DFT results

## trigonal HfZrSe₄ in P3̄m1, trigonal, +0.75% (0001) biaxial strain
PBE+D3(BJ) results
remark: without LO-TO splitting
highest phonon wavenumber at q = 0 (without LO–TO splitting): 254 1/cm